Computed values

amorphous Al2O3 with 7.2 F per nm², reaction Ru(tmm)(CO)3 → Ru(tmm)(CO)2* + CO (Ru(tmm)(CO)3 = tricarbonyl(trimethylenemethane)ruthenium), 1.11 nm² cell; r2SCAN+rVV10 (remark: one patch of a glass that a learned potential made; the slab has a lower form); dTS(Ru–F) of the bond formed in the reaction: 2.67 Å; dTS(Ru–C) of the bond cleaved in the reaction: 2.69 Å; lower bound on the saddle-point imaginary frequency: 123 cm⁻¹; zero-point energy correction to the transition-state energy relative to the separated reactants: -0.01 eV
Ru(0001) with 1.0×10¹⁴ cm⁻² F adsorbed on the terrace, etch step *Ru + *F → RuF(g) (the Ru is an adatom, and takes F from the terrace), 1.01 nm² slab cell; r2SCAN+rVV10 (remark: the saddle may be that of another motion); Ru-F separation at the saddle point (bond formed in the reaction): 3.54 Å; length of the shortest of 3 scissile Ru-F bonds in the transition-state geometry: 1.97 Å; length of the longest of 3 scissile Ru-F bonds in the transition-state geometry: 3.07 Å; lower bound on the imaginary frequency of the first-order saddle point: 68 cm⁻¹